DFT results

[PET-OMat-S (machine-learned potential)] Eu2BiSb2 in Immm, uniaxial strain ∥ [010]: -1%: volume = 31.9 A^3/atom
[DFT-PBEsol] ScTaNb in P3m1: volume = 18.8 A^3/atom